Simulation summary

Formula & Space group & Theory & Remark & Electron effective mass [electron masses] \\
\hline
hexagonal AsSCl & P63mc & r2SCAN+D3(BJ) & - & 0.51 \\
Na2ScGaS4 & I-4 & r2SCAN+D3(BJ) & - & 0.92 \\
Ca2Mg4TeS5 & C2/m & GAM & - & 0.47 \\
orthorhombic Li2RbCsBr3Cl & Amm2 & rSCAN & - & 0.41 \\
monoclinic Pb2SnCa3Te6 & C2/m & r2SCAN & - & 0.15 \\
triclinic SnInAgTe2Se2 & P1 & r2SCAN & - & 0.13 \\
monoclinic La3NOSe2 & C2/m & r2SCAN & - & 0.84 \\
monoclinic Zn2Hg2Se3S & C2 & r2SCAN+D3(BJ)-ATM & - & 0.06 \\
cubic BiSr3Br3 & Pm-3m & r2SCAN+SOC & - & 0.41 \\
KNa2SbS2Se2 & Fmm2 & WC & doubtful & 0.86 \\
tetragonal sodium metaborate & I-42d & PBEsol & - & 0.55 \\
rhombohedral ZnLiH3 & R-3c & HSE06 & - & 0.42 \\
cubic TlIrNbLi & F-43m & BEEF-vdW & - & 0.37 \\
tetragonal Li5PSe & P4/mmm & PBEsol+D3(BJ) & - & 0.47 \\
SrCa2Sb2 & P-3m1 & GLLB-SC & - & 0.62 \\
trigonal BaSbBiO6 & P312 & PBEsol+U & - & 0.48 \\
monoclinic ZnHgSSe & Cm & PBEsol & - & 0.04 \\
Ba3BeN2O & P4/mmm & r2SCAN & - & 0.53 \\
monoclinic HgZn2PI3 & Pm & HSE06 & - & 0.21 \\
rhombohedral HfSeH2 & R3m & mBJ & doubtful & 0.37 \\
orthorhombic Zn3CdMgSe5 & Imm2 & AM05 & - & 0.12 \\
rhombohedral Zn5HgS4Te2 & R3 & MS0 & - & 0.14 \\
orthorhombic ZnCd2Mg2Se5 & Imm2 & PBEsol & - & 0.12 \\
monoclinic SbSeS & Cm & rev-vdW-DF2 & - & 0.21 \\